First-principles data

GGA-PBE predicts that WTiAl10 (space group No. 149) has a theoretical band gap of 0.0 eV.

LDA predicts that YAlO3 (space group No. 155) has a theoretical minimum vertical band gap of 4.227 eV.

r²SCAN gives Y3Sc2InN6 (space group No. 156) a ΔHf of -1.7 eV per atom.

GGA-PBEsol predicts that Fe3Ni2 (space group No. 12) (uniaxial strain ε = -1.5% along [001]) has a unit cell dimension a of 11.55 Å, a unit-cell edge length b of 3.968 Å, a length of lattice vector c of 2.385 Å, a calculated density of 8.763 g/cm3, an average nearest-neighbor distance of 2.385 Å and a shortest Ni–neighbor distance in the first coordination shell of 2.385 Å.